Simulation summary

am-In2O3, O atom (bonded to 3 In; 3.24 Å from the defect) at an O vacancy holding two H (charge 0; as two H on metals; the missing O was bonded to 4 In; nearest metals In at 2.0 Å, In at 2.1 Å, In at 2.9 Å, In at 3.2 Å and In at 3.6 Å) by HSE06 on r2SCAN geometries (remark: such values missed their lab check; a learned potential made the glass; the structure isn't a minimum in HSE06) -> ¹⁷O QCC (C_Q) 6.03 MHz
a-InGaZnO4 at a low density of 5.53 g/cm³, O atom (bonded to 1 In and 2 Ga at 1.88 to 2.11 Å), defect-free, quenched sample 3 by LAK on r2SCAN geometries (remark: such values missed their lab check; a learned potential made the glass) -> ¹⁷O QCC (C_Q) 5.71 MHz
amorphous In-Ga-Zn oxide (In:Ga:Zn = 10:1:1), O atom (bonded to 3 In and 1 Zn at 2.10 to 2.25 Å), defect-free, quenched sample 3 by HSE06 on r2SCAN geometries (remark: such values missed their lab check; a learned potential made the glass) -> ¹⁷O QCC (C_Q) 2.87 MHz
a-In–Ga–Zn–O with cation ratio In:Ga:Zn = 1:3:2, O atom (bonded to 1 In, 2 Ga and 1 Zn at 1.87 to 2.46 Å), defect-free, quenched sample 7 by r2SCAN with semicore states (remark: such values missed their lab check; a learned potential made the glass) -> ¹⁷O QCC (C_Q) -2.25 MHz